Computed values

formula, space group, theory, result
NaMnSe2, R-3m, r2SCAN, density 4.58 g/cm³; cohesive energy 3.35 eV/atom; states at Fermi level 0.401 per eV per atom
CaAlZr6N8, P3m1, PBEsol, density 6.29 g/cm³; energy above competing phases 43 meV/atom; states at Fermi level 0.22 per eV per atom
Li2MnF4, P4122, r²SCAN+U, density 3.16 g/cm³; energy above competing phases 34 meV/atom
LiIn3GaP3TeS, Imm2, r²SCAN+rVV10, density 4.49 g/cm³; energy above competing phases 37 meV/atom; cohesive energy 3.46 eV/atom
Dy3NiAl3Ge2, P-62m, r²SCAN+rVV10, density 7.54 g/cm³; energy above competing phases -30 meV/atom; states at Fermi level 0.45 per eV per atom
CaAlO(BO3), P63, r2SCAN, density 2.13 g/cm³; cohesive energy 6.36 eV/atom
CuSi2N3, Cmc21, r2SCAN, density 4.52 g/cm³; energy above competing phases 136 meV/atom; cohesive energy 5.46 eV/atom
Y3Al3Cr2O12, Ia-3d, r²SCAN+U, density 4.78 g/cm³; energy above competing phases -6 meV/atom
Ru4Si3, I4/mmm, r2SCAN, density 9.22 g/cm³; energy above competing phases 28 meV/atom; cohesive energy 6.14 eV/atom; states at Fermi level 0.57 per eV per atom
Sc8O5N, P4/mmm, PBEsol, density 4.29 g/cm³; energy above competing phases 32 meV/atom; states at Fermi level 0.61 per eV per atom
3R-Nb2CS2, -, r2SCAN, density 5.24 g/cm³; energy above competing phases 36 meV/atom; cohesive energy 6.31 eV/atom; states at Fermi level 0.31 per eV per atom
anti-ThCr2Si2-type La2BiO2, -, r²SCAN+rVV10, density 7.39 g/cm³; energy above competing phases -104 meV/atom; cohesive energy 6.30 eV/atom; states at Fermi level 0.15 per eV per atom
Mg2CoH6, P42/mnm, r2SCAN, density 2.49 g/cm³; energy above competing phases 162 meV/atom; cohesive energy 2.57 eV/atom; states at Fermi level 0.15 per eV per atom
Cd2Sn2GeTe3Se2, R3m, r2SCAN, density 5.84 g/cm³; energy above competing phases 42 meV/atom; cohesive energy 2.82 eV/atom
Li3Cu3SeS2, Cmcm, r²SCAN+rVV10, density 4.32 g/cm³; energy above competing phases 89 meV/atom; cohesive energy 3.66 eV/atom
Cs2Ge2O3, I213, r²SCAN+rVV10, density 4.91 g/cm³; energy above competing phases 56 meV/atom; cohesive energy 4.22 eV/atom